{"formula": "copper (Cu)", "sg": "Fm-3m, No. 225", "case": "cleavage through a sheet of Cd on Cu sites in the (100) plane, 3.92 Cd atoms/nm² (1 per 4 primitive surface cells), charge-neutral supercell, cleaved between atomic layers 1.79 Å apart", "xc": "RPBE on rescaled r2SCAN geometries", "remark": "not checked against measurements", "rigid ΔW_sep per Cd atom (doped minus pure crystal) [eV]": -0.61, "maximum traction under rigid separation (estimated at the r2SCAN peak-traction opening) [GPa]": 15.7, "relative change in maximum cleavage stress with respect to the pristine crystal, estimated at the separation where the r²SCAN traction peaks [%]": -13.7}